Simulation summary

According to WC, NiCoZr2 in P2_1/m (at 12 GPa) has a mean density of states in a window of roughly ±0.2 eV centred on E_F of 0.766 states/eV per atom.
According to LDA, GaInIr2Ca4N2 in I4/mmm has an enthalpy of formation of -0.7 eV per atom.
According to HSE06, BiZnS2Cl in C2/m has an enthalpy of formation of -0.7 eV per atom.
According to HSE06, Al2GaBP4 in Pmm2 (at 3 GPa) has an average volume per atom of 17 Å3/atom.
According to HSE06+D3(BJ), VTiBr6 in P-31m has a single-crystal elastic constant C44 of 5.63 GPa, a maximum zone-centre vibrational frequency of the computational cell of 329.1 cm^-1, a largest local spin magnetic moment μ_spin of 2.425 μ_B and a Voigt-Reuss-Hill Poisson ratio ν_VRH of 0.249.
At the SCAN level, FeSi in P6_3/mmc shows a mean density of states in a window of roughly ±0.2 eV centred on E_F of 0.702 states/eV per atom, an average v_F of 3.869 10⁵ m/s, a spin polarisation of the electronic states near the Fermi level of -50.08 % and a largest local spin magnetic moment μ_spin of 2.253 μ_B.
At the PBEsol level, Bi2Ag2RbNa2K in Pm shows an electron effective mass m* of 0.15 m0.
According to PBEsol+DMFT, Ti3Te in P6_3/mmc has a calculated energy gap of 0.0 eV.
At the HSE06 level, HfCu2 in P6/mmm (remark: without LO-TO splitting) shows a highest phonon wavenumber at q = 0 (without LO–TO splitting) of 225 cm^-1.
At the GFN1-xTB (tight binding) level, Pd7Ti in Fm-3m (+1.5% biaxial strain in the (001) plane) shows an E(ε) − E(0) of 2.407 meV/atom and a mean in-plane stress σ_∥ (positive = tensile) of 1.657 GPa.
At the TM level, HfTiZr2O8 in Imm2 (remark: doubtful: it includes the strain energy of another functional's geometry) shows an enthalpy of formation of -3.4 eV per atom.
At the PBEsol level, In2SSe2 in I4_1md shows an average volume per atom of 33 Å3/atom.
At the r²SCAN level, Be2Cd3SeS4 in Cm (remark: without LO-TO splitting) shows a highest phonon wavenumber at q = 0 (without LO–TO splitting) of 538 cm^-1.
According to PET-OMAD-S (machine-learned potential), Pt3Al in Pm-3m (-3.6% biaxial strain in the (001) plane) has a lowest q = 0 optical phonon frequency ν_opt (minus sign if imaginary) of 101.0 cm^-1.
According to r²SCAN, Fe3YLa2Si6 in C2/m has a mean density of states in a window of roughly ±0.4 eV centred on E_F of 0.703 states/eV per atom.
According to rVV10, SiS in Cmc2_1 has an average volume per atom of 22 Å3/atom.
At the r2SCAN+D3(BJ) level, Zr3S2Se4 in P-3m1 (+1% biaxial strain in the (0001) plane) shows a calculated energy gap of 0.7 eV.
According to r2SCAN+rVV10, WOF3 in Cmcm has a mean density of states in a window of roughly ±0.4 eV centred on E_F of 0.551 states/eV per atom.
At the LDA level, Ba3STe2 in P-3m1 shows a single-crystal elastic constant C13 of 30.30 GPa, a single-crystal elastic constant C33 of 56.94 GPa, a single-crystal elastic constant C44 of 32.78 GPa, a Voigt-Reuss-Hill Poisson ratio ν_VRH of 0.268, a longitudinal sound velocity v_l (polycrystalline) of 3.612 km s⁻¹ and a polycrystalline transverse sound velocity of 2.034 km s⁻¹.
At the PET-OMat-S (machine-learned potential) level, CoCd4 in I4/m (+1.5% biaxial strain in the (001) plane) shows an average volume per atom of 20 Å3/atom.
According to WC, CsAuICl in Cm has an enthalpy of formation of -1.0 eV per atom.
At the r²SCAN level, hexagonal NiTe shows a lattice parameter a of 3.992 angstrom, a lattice parameter c of 5.289 angstrom, a ρ_calc of 8.475 g/cc, a mean nearest-neighbor separation of 2.651 angstrom and an average distance from Ni to its 8 nearest neighbors of 2.654 angstrom. In the lab, it shows a = 3.965, c = 5.365 Å (hexagonal) and a density of 8.5 g/cm³ (NiAs type, X-ray density, X-ray powder diffraction).
According to HISS, Cu4ZrIn in F-43m has a calculated energy gap of 0.0 eV.
According to HSE06, GaIn5NP4As in R3 has a calculated energy gap of 0.8 eV.
According to PBEsol, BeCuGaTe3 in Cm has an average volume per atom of 25 Å3/atom.
According to r²SCAN, PbHgS in Pmn2_1 has an average volume per atom of 31 Å3/atom.
At the r²SCAN level, ZnZr2Cd2 in I4/mmm (on the lattice of Mg2Zr2Zn) shows a resistivity ρ at 300 K of 34 micro-ohm cm.
At the PBEsol level, IrNaRbCsCl6 in F-43m shows an electron effective mass m* of 0.63 m0.
According to HSE06, RhCo5 in P4/mmm (on the lattice of RhCu5) has a mean density of states in a window of roughly ±0.2 eV centred on E_F of 0.509 states/eV per atom, a spin polarisation of the electronic states near the Fermi level of -57.06 % and a largest local spin magnetic moment μ_spin of 2.149 μ_B.
According to PET-MAD-S 1.6 (machine-learned potential), Al3CuAg2 in P3m1 has a Hill-averaged shear modulus G_H of 32.13 GPa, a Young's modulus E in the Hill approximation of 86.55 GPa, a single-crystal elastic constant C11 of 136.2 GPa, a single-crystal elastic constant C12 of 69.09 GPa, a single-crystal elastic constant C13 of 68.18 GPa and a single-crystal elastic constant C33 of 168.5 GPa.
At the HSE06 level, Al2CuZnAg4 in Cmmm (on the lattice of Pd4ZnCuAl2) (remark: without LO-TO splitting) shows a highest phonon wavenumber at q = 0 (without LO–TO splitting) of 305 cm^-1.
According to PBEsol, InBiO2S in P4mm has a calculated energy gap of 1.7 eV.